Crystal, Symmetry, Method, E_f [eV/atom]
monoclinic V2BeO6, C2, r2SCAN+U, -2.46
monoclinic Zr4LiO4N2, P2/m, DFT (r2SCAN), -2.65
trigonal Mg2CsSbTe, P-3m1, HSE06+D3, -0.83
LiTiTa3N5, Cmcm, DFT (r2SCAN), -1.51
tetragonal Zn2CdF6, P42/mnm, DFT (r2SCAN), -2.54
KNaRh2Sn5, I4/mcm, DFT (r2SCAN), -0.32
orthorhombic In2Zr2Si3Te, Pmmn, r2SCAN+rVV10, -0.59
monoclinic W4GeP3, Pm, SCAN, -0.20
trigonal GaAgP2S6, P-31c, r2SCAN+rVV10, -0.40
Ba6Al2Se9, I4/m, r2SCAN+rVV10, -2.03
orthorhombic SmLaCs2S4, Pmma, DFT (r2SCAN), -2.15
MgScZr3N5, Cmmm, DFT (r2SCAN), -1.86
CdAl12Sn5O24, P1, r2SCANh, -2.62
monoclinic MoNbInO7, P21/m, r2SCAN+rVV10, -2.28
Na3Ba4AgTe3SeF4, Cm, r2SCAN+rVV10, -2.47
monoclinic Cs2SiAsP, C2/m, r2SCAN+rVV10, -0.64
tetragonal Ti2ThRb2O7, I4/mmm, DFT (r2SCAN), -3.17
tetragonal CuKC2, P4/mmm, DFT (r2SCAN), 0.23
tetragonal AlZn2Ta, P4/mmm, DFT (r2SCAN), -0.21
orthorhombic BiNi10Ta2Se3, Amm2, r2SCAN+rVV10, -0.30
triclinic Ru3Sr3O13, P-1, DFT (r2SCAN), -1.69
orthorhombic Ti2HfSi6, Cmcm, DFT (r2SCAN), -0.54
orthorhombic ordered Mg0.5Zn0.5Se, Pna21, r2SCAN+rVV10, -1.13
orthorhombic Be3Cd2Se4S, Cmc21, r2SCAN+rVV10, -0.87